## gold (111) surface, bare before adsorption, with 10.3 × 10¹⁴ O atoms/cm² adsorbed, reaction O(g) → O(surface), periodic surface cell, 0.87 nm² in area
RPBE//r2SCAN+rVV10 results
remark: r2SCAN+rVV10 missed its lab check; a rebuilt layer, which a real surface needn't reach
mean reaction energy between zero coverage and this coverage: -2.70 eV

## diamond cubic Si (Fd-3m), Au on Si's site next to Sb on Si's site, in its lowest form at each charge
r2SCAN results
remark: the spin is unsure
relaxation volume ΔV_rel of the 0 charge state: 14.5 Å3
lower bound over defect orientations of the formation energy change per unit tensile biaxial strain in the (001) plane, defect charge 0: -231 meV/%
largest (most positive or least negative) strain derivative of the formation energy among defect orientations, (001) biaxial tension, q = 0: -51 meV/%
strain derivative of the defect formation energy for uniaxial stress along [110] (tensile strain positive), charge state 0, minimum over defect orientations: -127 meV/%
strain sensitivity of the defect formation energy under [110] uniaxial tensile stress, signed maximum over orientations (q = 0): 16 meV/%

## MoO2Br2* → MoOBr2* + O* on the Si-terminated tetragonal MoSi2(112) surface with 6.5 CH3/nm² preadsorbed, slab area 1.24 × 10⁻¹⁴ cm² per cell
RPBE//rev-vdW-DF2 results
remark: the surface itself rearranges; the layer rearranges into a higher form than its reference, and a lower one may exist; it may split as it lands; the layer has a lower arrangement that the search missed; the saddle has no imaginary mode on a rigid slab; may include a further rebuilding of the surface; the reactant is unbound in this method, so this means little
reaction barrier measured from the adsorbed reactant: 0.40 eV

## hafnium disilicide (Cmcm), freestanding 1.18 nm thick membrane with (110) surface orientation, made, 20 atomic planes, both surfaces truncated at the Si plane 0.38 Å above the next Si plane, current in the [1-10] direction at 300 K
PBEsol on rescaled r2SCAN geometries results
remark: not checked against measurements
width-normalized ballistic conductance at ΔEF = -0.2 eV: 3.29 G₀/nm
width-normalized ballistic conductance at ΔEF = -0.1 eV: 3.21 G₀/nm
width-normalized ballistic conductance at ΔEF = +0.1 eV: 4.02 G₀/nm
width-normalized ballistic conductance at ΔEF = +0.2 eV: 3.25 G₀/nm

## amorphous indium zinc oxide with an atomic In:Zn ratio of 1:1, O atom (bonded to 2 In and 1 Zn; to 3 In and 1 Zn without the defect; 2.91 Å from the defect) at an O vacancy holding two H (charge 0; as two H on metals; the missing O was bonded to 3 In; nearest metals In at 1.9 Å, In at 2.3 Å, In at 2.4 Å, Zn at 3.2 Å and Zn at 3.3 Å)
LAK on r2SCAN geometries results
remark: such values missed their lab check; a learned potential made the glass; includes a lasting rearrangement of the glass
C_Q(¹⁷O): 1.37 MHz

## low-density a-InGaZnO4 model with ρ = 4.75 g·cm⁻³, O atom (bonded to 1 In, 1 Ga and 1 Zn; 3.23 Å from the defect) at an O vacancy holding one H (charge +1; as H on metal; the missing O was bonded to 2 In and 1 Ga; nearest metals Ga at 1.7 Å, In at 2.2 Å, In at 2.3 Å, Ga at 3.0 Å and Zn at 3.1 Å)
HSE06 on r2SCAN geometries results
remark: such values missed their lab check; a learned potential made the glass
C_Q(¹⁷O): 3.77 MHz

## gaseous Hf2(thd)2(OiPr)6, from the crystal with space group P-1, 1 formula unit per primitive cell, an ordered model of a disordered crystal
rev-vdW-DF2 results
dipole moment magnitude: 0.66 D
lowest harmonic wavenumber: 18 cm-1
mean bond length ⟨d(Hf–O)⟩: 2.084 angstrom
mean bridged Hf-Hf distance: 3.454 angstrom

## gas-phase dissociative electron attachment e⁻ + TeMe(OSiMe3) → TeMe + OSiMe3⁻
ωB97M-V//ωB97X-D3(BJ) results
remark: not checked against measurements
thermochemical threshold at 0 K: -0.17 eV

## reaction Hf(N(CH3)2)4(NH3)* → Hf(HN(CH3)2)(N(CH3)2)3(NH2)* on Hf/N-terminated HfN(100)
optB88-vdW//rev-vdW-DF2 results
remark: this method puts whole depositions too far uphill
ΔrE for separately adsorbed species: -1.08 eV

## ditungsten carbide (P-31m), Ga diffusion by exchange with a vacancy, occupying the W lattice site, associated with a missing W atom
PBEsol on r2SCAN geometries results
remark: not checked against measurements
binding energy of the solute–vacancy pair (positive values mean binding): 0.65 eV

## ruthenium (P6_3/mmc), stretched along [2-1-13], otherwise unconstrained
r2SCAN results
remark: past the first instability in r2SCAN
volumetric strain at a tensile strain of 7.5%: 3.7 %
volumetric strain at a tensile strain of 8.8%: 4.2 %
volumetric strain at a tensile strain of 10%: 4.6 %
volumetric strain at a tensile strain of 11.1%: 4.9 %
volumetric strain at a tensile strain of 12.5%: 5.2 %
volumetric strain at a tensile strain of 15%: 5.1 %

## the reaction MoF5* + Si* → MoF4* + SiF* on Mo(110) precovered with 10.7 Si per nm², 1.12 nm² cell
harmonic transition-state theory on r2SCAN+rVV10//rev-vdW-DF2 results
remark: the same calculation in rev-vdW-DF2 missed its lab check on clean surfaces' barriers; a ligand has nearly left the adsorbed molecule; an adsorbed state may be short-lived; the surface itself rearranges; the path may rise further; only an estimate, as no saddle converged; may be too fast, as any rise to the separated fragments isn't counted
log10 of the forward rate constant in s⁻¹ at 200 °C, per site at unit coverages: -4.7
log10 of the forward rate constant in s⁻¹ at 300 °C, per site at unit coverages: -1.8
log10 of the forward rate constant in s⁻¹ at 400 °C, per site at unit coverages: 0.2

## reaction Ti(CH3CH(CH3)O)4(g) + Si2H6(g) → Ti(CH3CH(CH3)O)3(SiH3)(g) + SiH3OCH(CH3)2(g)
PW6B95-D3(BJ)//ωB97X-D3(BJ) results
remark: not checked against measurements
heat of reaction ΔH at 298 K: 50.2 kJ/mol

## interstitial La atom in low-density a-SiO2, in charge state +1, EF = (E_VBM + E_CBM)/2, averaged over the most favourable site per cell
r2SCAN+rVV10 on r2SCAN geometries results
remark: not checked against measurements; the glass is a bond-switching model
solution energy referenced to bulk La: -1.51 eV
insertion energy relative to an isolated La atom: -5.73 eV

## amorphous gallium zinc oxide with an atomic Ga:Zn ratio of 1:5, Zn atom (bonded to 4 O; 3.94 Å from the defect) at an O vacancy holding one H (charge +1; as H on metal; the missing O was bonded to 1 Ga and 2 Zn; nearest metals Ga at 1.7 Å, Zn at 1.9 Å, Zn at 2.1 Å, Ga at 3.2 Å and Zn at 3.2 Å)
r2SCAN results
remark: not checked against measurements; a learned potential made the glass; without the cell's charged background, about 0.2 eV higher per unit of positive charge; with the core hole its sign may differ
Zn 1s BE shift (initial state only) vs. mean Zn BE of the defect-free film: 0.05 eV
change in the atom's initial-state Zn 1s binding energy on introducing the defect: 0.15 eV

## product complex of the gas-phase protolysis Ru(Me-amd)2(CO)2 + HCOOH → Ru(Me-amd)(HCOO)(CO)2 + HMe-amd, singlet; HMe-amd: N,N'-dimethylacetamidine, Me-amd: N,N'-dimethylacetamidinate
ωB97M-V//ωB97X-D3(BJ) results
remark: not checked against measurements
H_rel (298 K, separated reactants as zero): -109.7 kJ/mol

## antiferrodistortive strontium titanate, V_O–La_Sr, defect charge +3, on the O site having 2 Ti neighbours at 1.96 Å and 4 Sr neighbours at 2.67–2.85 Å
r2SCAN results
remark: such values missed their lab check
initial-state O 1s BE shift vs. the perfect crystal (avg. of 2 atoms, 2.1 Å from defect center): 0.12 eV
initial-state O 1s BE shift vs. the perfect crystal (avg. of 2 atoms, 2.2 Å from defect center): 0.16 eV
initial-state O 1s BE shift vs. the perfect crystal (avg. of 3 atoms, 3.5 Å from defect center): 0.17 eV
O 1s BE(defective) − BE(pristine), initial state only, 4-atom mean for the lower-valued of 2 kinds of site at 3.6 Å from the defect centre: 0.03 eV
O 1s BE(defective) − BE(pristine), initial state only, single atom, higher-valued of 2 kinds of site at 3.6 Å from the defect centre: 0.18 eV
initial-state ΔBE(O 1s) vs. defect-free crystal (single atom at r = 4.0 Å from defect center): 0.06 eV

## amorphous In-Zn oxide (In:Zn = 1:2), In atom (with a share of the trapped electrons; neighbours O at 2.13, 2.18, 2.26 and 2.29 Å; nearest metal In at 3.02 Å; 2.2 Å from the defect) at an O vacancy holding one H (charge -1; as H on metal; the missing O was bonded to 3 In and 1 Zn; nearest metals In at 2.2 Å, In at 2.2 Å, Zn at 2.3 Å, In at 2.3 Å and In at 3.1 Å)
LAK on r2SCAN geometries results
remark: such values missed their lab check, which had only other elements; a learned potential made the glass; it may ionize in a larger cell; metals trap two of the electrons, and in HSE06 such forms are almost never as stable as charge +1
¹¹⁵In NQCC (C_Q): -156 MHz
asymmetry parameter η of the electric field gradient tensor: 0.69

## Ni2Si (Pnma), interstitial Mg
r2SCAN results
remark: not checked against measurements; the whole cell distorts, so it may depend on the cell's size; it pushes an atom of Ni off its site
solution energy of Mg relative to bulk Mg: 3.87 eV

## H interstitial in amorphous In2O3
HISS results
remark: a learned potential made the glass; not checked against measurements; in r2SCAN it would probably ionise first at some sites; a larger cell would probably lower r2SCAN's barrier at some sites
σ of the lowest single-hop Em over sites (H transfer from metal to metal, charge -1): 0.39 eV

## zinc telluride, V_Zn center, most favourable atomic arrangement for each defect charge
HSEsol results
remark: not checked against measurements
relaxation volume ΔV_rel of the -2 charge state, Fermi energy at the valence band edge: -19.4 Å3
trace of the relaxation volume tensor for q = -2, EF at the CBM: -51.8 Å3
sensitivity of the defect formation energy to biaxial tensile strain in the (001) plane, charge state -2, electron chemical potential at the VBM: 57 meV/%
formation energy change per unit tensile strain under [110] uniaxial stress, q = -2, EF at the valence band maximum: 28 meV/%

## Ge•(Si₂Ge) dangling bond near the relaxed Si0.5Ge0.5(001)/SiO2 boundary, 1.4 Å into the Si0.5Ge0.5 from interface 1, total charge 0, reaction: Ge-Cl + H2O → Ge-OH + HCl
HISS results
remark: one path at one site in one model; more than one step, with one saddle converged; not checked against measurements
ΔE‡ (forward): 0.86 eV

## β-Si3N4(0001) with NH2 and NH coverages of 6.0 and 6.0 nm⁻², band of the antisymmetric N-H stretch of hydrogen-bonded NH2 bonded to Hf and Si (mixed with the N-H stretch of weakly hydrogen-bonded NH2 bonded to Hf and Si; one mode per cell) at the reacting site after the step N-H* + HfI4 → N-HfI3* + HI, computational cell 1.5 nm² in area
r2SCAN+rVV10 results
remark: such values missed their lab check in r2SCAN+rVV10; the product may have lower forms
harmonic wavenumber: 3489 cm-1

## gaseous Fe(CO)(NO), name: carbonyl(nitrosyl)iron
binary-encounter-Bethe (BEB) theory on G0W0 levels//ωB97X-D3(BJ) results
remark: not checked against measurements; spin-contaminated
electron-impact TICS at 8 eV: 0.0146 Å²
electron-impact TICS at 10 eV: 0.397 Å²
electron-impact TICS at 12 eV: 0.941 Å²
electron-impact TICS at 15 eV: 1.73 Å²
electron-impact TICS at 20 eV: 3.52 Å²
electron-impact TICS at 30 eV: 6.49 Å²